First-principles data

According to PBEsol on r²SCAN geometries, an indium-for-titanium substitution (In(Ti)) in orthorhombic titanium disilicide (No. 63) (chemical potentials bounded by the elemental phases or spontaneous vacancy formation, competing compounds not considered) (remark: not checked against measurements) has a heat of solution of bulk indium at the Ti-rich limit of 5.74 eV and a heat of solution of bulk indium at the Si-rich limit of 3.72 eV.
According to r2SCAN, the argon interstitial (Ar(i)) in cubic iridium (No. 225) (Ar dissolved from Ar gas into its most stable position, adjacent to 4 Ir) (remark: not checked against measurements; the small cell strains the interstitial, raising its energy) has an energy of solution ΔE_sol (ZPE not included) of 15.71 eV and a ZPE-corrected solution energy of 15.79 eV.
According to r2SCAN, Ni on Ag's site in Ag (Fm-3m) (remark: not checked against measurements) has a Ni defect formation energy (reference: elemental bulk Ni) of 0.90 eV.
At the r2SCAN level, the tin interstitial (Sn(i)) in hexagonal AlCTi2 (No. 194) (remark: not checked against measurements; it pushes an atom of Al off its site) shows a Sn defect formation energy (reference: elemental bulk Sn) of 0.23 eV.
According to optB86b-vdW on r²SCAN geometries, a molybdenum-for-aluminum substitution (Mo(Al)) in cubic AlSc (No. 221) (chemical potentials bounded by the elemental phases or spontaneous vacancy formation, competing compounds not considered) (remark: not checked against measurements) has a heat of solution of bulk molybdenum at the Sc-rich limit of -0.81 eV and a heat of solution of bulk molybdenum at the Al-rich limit of 0.14 eV.
At the optB86b-vdW on r²SCAN geometries level, a niobium-for-cobalt substitution (Nb(Co)) in cubic cobalt disilicide (No. 225) (remark: not checked against measurements) shows a solution energy of Nb relative to bulk Nb and bulk Co of 2.74 eV.
According to RPBE on r²SCAN geometries, a bismuth-for-titanium substitution (Bi(Ti)) in hexagonal pentatitanium trisilicide (No. 193) (most stable of the symmetry-inequivalent sites, chemical-potential limits from the pure elements or the onset of spontaneous vacancies, other compounds neglected) (remark: not checked against measurements) has a heat of solution of bulk bismuth at the Ti-rich limit of 3.38 eV and a heat of solution of bulk bismuth at the Si-rich limit of 2.18 eV.
At the r2SCAN level, a gallium-for-silicon substitution (Ga(Si)) in cubic nickel disilicide (No. 225) (chemical potentials bounded by the elemental phases or spontaneous vacancy formation, competing compounds not considered) (remark: not checked against measurements) shows a heat of solution of bulk gallium at the Ni-rich limit of -0.54 eV and a heat of solution of bulk gallium at the Si-rich limit of -0.37 eV.
According to PBEsol on r²SCAN geometries, one additional Rh atom in an amorphous SiOₓ network with x = 1.5 (charge q = +2, EF − E_VBM = Eg/2, mean of the per-cell minimum-energy sites) (remark: not checked against measurements; the glass is a bond-switching model; the glass settled further in some cells; charge or spin leaves the guest in some cells) has a solution energy with respect to elemental bulk Rh of 3.77 eV and an E_sol vs. isolated Rh atom of -2.90 eV.
According to PBEsol on r²SCAN geometries, a chromium-for-aluminum substitution (Cr(Al)) in tetragonal AlN2Ti (No. 141) (alloy with an ordered atomic arrangement) (remark: not checked against measurements) has a solution energy of Cr relative to bulk Cr and bulk Al of 0.87 eV.
According to RPBE on r²SCAN geometries, a gold-for-ruthenium substitution (Au(Ru)) in cubic RuTi (No. 221) (remark: not checked against measurements) has a solution energy of Au relative to bulk Au and bulk Ru of 1.54 eV.
At the RPBE on r²SCAN geometries level, a rhenium-for-molybdenum substitution (Re(Mo)) in orthorhombic dimolybdenum carbide (No. 60) (chemical potentials bounded by the elemental phases or spontaneous vacancy formation, competing compounds not considered) (remark: not checked against measurements) shows a heat of solution of bulk rhenium at the Mo-rich limit of 0.55 eV and a heat of solution of bulk rhenium at the C-rich limit of 0.27 eV.
According to PBEsol on r²SCAN geometries, Bi on N's site in W2N (I41/amd) (remark: not checked against measurements; the host's order may not be its lowest) has a defect formation energy of dissolved Bi, chemical potentials set by bulk Bi and N2 of 12.02 eV.
At the r²SCAN+rVV10 level, one He atom in borosilicate glass with four B to 15 Si (modelled as Si30B8O72) (at one cell's lowest site, centred 2.92 Å from the nearest atom of the undisturbed glass, closest contact He to O 2.93 Å) (remark: not checked against measurements; the glass is a bond-switching model) shows a ΔE_sol (free gas → dissolved state, negative if exothermic) of -0.04 eV and a zero-point energy (ZPE) contribution to the energy of solution of 0.02 eV.
At the RPBE on r²SCAN geometries level, a copper-for-molybdenum substitution (Cu(Mo)) in cubic AlMo3 (No. 223) (chemical potentials bounded by the elemental phases or spontaneous vacancy formation, competing compounds not considered) (remark: not checked against measurements) shows a heat of solution of bulk copper at the Mo-rich limit of 1.66 eV and a heat of solution of bulk copper at the Al-rich limit of 1.35 eV.
At the optB86b-vdW on r²SCAN geometries level, a scandium-for-hafnium substitution (Sc(Hf)) in cubic hafnium monocarbide (No. 225) (remark: not checked against measurements) shows a solution energy of Sc relative to bulk Sc and bulk Hf of 0.98 eV.
According to PBEsol on r²SCAN geometries, the tantalum interstitial (Ta(i)) in cubic titanium monocarbide (No. 225) (remark: not checked against measurements; it pushes an atom of Ti off its site) has a Ta defect formation energy (reference: elemental bulk Ta) of 7.72 eV.
At the PBEsol on r²SCAN geometries level, a gold-for-molybdenum substitution (Au(Mo)) in cubic trimolybdenum silicide (No. 223) (chemical potentials bounded by the elemental phases or spontaneous vacancy formation, competing compounds not considered) (remark: not checked against measurements) shows a heat of solution of bulk gold at the Mo-rich limit of 2.76 eV and a heat of solution of bulk gold at the Si-rich limit of 2.27 eV.
According to RPBE on rescaled r²SCAN geometries, the iodine interstitial (I(i)) in trigonal Al3Ni2 (No. 164) (lowest-energy site, I referenced to gas-phase I2) (remark: not checked against measurements; the lowest interstitial has a host atom off its site, which may take a high barrier to reach; in the undisturbed crystal it would dissolve less, bind to vacancies much more strongly and perhaps move faster) has an energy of solution ΔE_sol (ZPE not included) of 4.38 eV and an E_sol incl. r2SCAN ZPE of 4.39 eV.
At the rev-vdW-DF2 on r²SCAN+rVV10 geometries level, one triplet O2 molecule in a-Nb2O5 (energetically preferred site in one glass model, centered 1.17 Å from the nearest atom of the unperturbed network, closest approach O–O at 2.67 Å) (remark: not checked against measurements; a learned potential made the glass; bonds of the glass change; the search can miss sites where the gas takes an electron or reacts; counted from a lower form of the glass) shows a ΔE_sol (free gas → dissolved state, negative if exothermic) of 0.04 eV.
According to RPBE on r²SCAN geometries, the lanthanum interstitial (La(i)) in hexagonal N6Ta5 (No. 193) (remark: not checked against measurements) has a La defect formation energy (reference: elemental bulk La) of 2.49 eV.
According to r²SCAN+rVV10, one H2O molecule in a-GeSe (lowest-energy interstitial site of one cell, centre 2.63 Å from the nearest pristine host atom, shortest contact with the host H···Se 2.17 Å) (remark: not checked against measurements; a learned potential made the glass) has a ΔE_sol (free gas → dissolved state, negative if exothermic) of -0.49 eV and a zero-point energy (ZPE) contribution to the energy of solution of 0.08 eV.
According to optB86b-vdW on r²SCAN geometries, interstitial Li in Ti2AlN (P63/mmc) (remark: not checked against measurements) has a Li defect formation energy (reference: elemental bulk Li) of 1.89 eV.
At the r2SCAN level, the iridium interstitial (Ir(i)) in cubic tantalum monocarbide (No. 225) (remark: not checked against measurements; it pushes an atom of C off its site) shows an Ir defect formation energy (reference: elemental bulk Ir) of 9.19 eV.
According to r²SCAN+rVV10 on r²SCAN geometries, amorphous TiSi2O6 with one added Co atom (charge q = +3, EF − E_VBM = Eg/2, mean of the per-cell minimum-energy sites) (remark: not checked against measurements; a learned potential made the glass) has a solution energy with respect to elemental bulk Co of 1.85 eV and an E_sol vs. isolated Co atom of -3.04 eV.
At the r²SCAN+rVV10 on r²SCAN geometries level, an extra Y atom in amorphous fluorosilicate glass (SiOF) with 7% F (defect charge 0, energetically preferred site of each cell, arithmetic mean over cells) (remark: not checked against measurements; the glass is a bond-switching model; charge or spin leaves the guest in some cells) shows a solution energy with respect to elemental bulk Y of 0.37 eV and an E_sol vs. isolated Y atom of -3.97 eV.
According to r2SCAN, bromine trapped by the nitrogen vacancy in tetragonal dititanium nitride (No. 136) (N vacancy creation plus Br insertion beside 6 Ti, chemical potentials set by Br2 gas and pure nitrogen) (remark: not checked against measurements) has an energy of solution ΔE_sol (ZPE not included) of 6.53 eV and a ZPE-corrected solution energy of 6.57 eV.
At the HSE06 on r²SCAN geometries level, amorphous SiOCN with 11% H and one added Ni atom (defect charge 0, energetically preferred site of each cell, arithmetic mean over cells) (remark: not checked against measurements; the glass is a bond-switching model) shows an E_sol vs. isolated Ni atom of -2.32 eV.
At the r²SCAN+rVV10 on r²SCAN geometries level, an interstitial Ga atom in low-density a-SiO2 (charge q = +2, EF − E_VBM = Eg/2, mean of the per-cell minimum-energy sites) (remark: not checked against measurements; the glass is a bond-switching model) shows a solution energy with respect to elemental bulk Ga of 4.45 eV and an E_sol vs. isolated Ga atom of 1.42 eV.
According to r2SCAN, an extra Rh atom in amorphous SrTiO3 (charge 0, mean over cells' lowest sites) (remark: not checked against measurements; a learned potential made the glass) has a solution energy with respect to elemental bulk Rh of 2.51 eV and an E_sol vs. isolated Rh atom of -2.90 eV.
At the r²SCAN+rVV10 on r²SCAN geometries level, amorphous AlN with one added Ti atom (charge q = +3, EF − E_VBM = Eg/2, mean of the per-cell minimum-energy sites) (remark: not checked against measurements; a learned potential made the glass; charge or spin leaves the guest in some cells) shows a solution energy with respect to elemental bulk Ti of 0.95 eV and an E_sol vs. isolated Ti atom of -3.92 eV.
According to RPBE on r²SCAN geometries, a substitutional iridium impurity (Ir(Ru)) in hexagonal ruthenium metal (No. 194) (remark: not checked against measurements) has an Ir defect formation energy (reference: elemental bulk Ir) of -0.25 eV.